DFT results

scalar-relativistic r2SCAN gives a free pair of neutral cobalt and xenon atoms (positive sign corresponds to δ+ on Xe, lowest electronic state obtained) a μ(R = 0.7 Å) of -0.84 D, a μ(R = 0.8 Å) of 0.33 D, a μ(R = 0.9 Å) of 1.15 D, a μ(R = 1 Å) of 1.26 D, a μ(R = 1.1 Å) of 0.42 D and a μ(R = 1.2 Å) of -0.18 D.
ωB97M-V without VV10//ωB97X-D3(BJ) predicts that gaseous CHF2I (name: difluoroiodomethane) has a magnitude of the dipole moment of 1.32 D.
scalar-relativistic r2SCAN gives a free pair of neutral bromine and rhodium atoms (positive sign corresponds to δ+ on Rh, lowest electronic state obtained) (remark: the basis may hold a barely bound electron too tightly) a μ(R = 0.35 Å) of -1.94 D and a μ(R = 0.4 Å) of 0.08 D.
ωB97M-V without VV10//ωB97X-D3(BJ) predicts that gaseous NClBr (name: bromochloronitrogen) has a magnitude of the dipole moment of 0.85 D.
ωB97X-D3(BJ) predicts that gaseous HfF4 has a permanent electric dipole moment (μ) of 0.01 D.
PBE0-D3(BJ) gives gaseous SnCl3(dmae) (dmae: 2-dimethylaminoethoxo) a magnitude of the dipole moment of 7.44 D, an energy of the highest-lying occupied molecular orbital of -8.23 eV, a calculated HOMO–LUMO gap of 6.15 eV, a zero-point vibrational energy of 393.9 kJ mol⁻¹, a standard-state entropy at 298 K of 486 J/(mol K) and a harmonic wavenumber of the strongest infrared band of 366 cm-1.
PBE0-D3(BJ) predicts that gaseous BMe2(OSiH3) has a magnitude of the dipole moment of 0.67 D, an energy of the highest-lying occupied molecular orbital of -8.11 eV, a calculated HOMO–LUMO gap of 7.84 eV, a zero-point vibrational energy of 281.1 kJ mol⁻¹, a standard-state entropy at 298 K of 375 J/(mol K) and a harmonic wavenumber of the strongest infrared band of 1361 cm-1.
ωB97M-V without VV10//ωB97X-D3(BJ) predicts that gaseous FeCp(SiH3)(CO)2 (name: dicarbonyl(cyclopentadienyl)(silyl)iron) has a magnitude of the dipole moment of 3.65 D.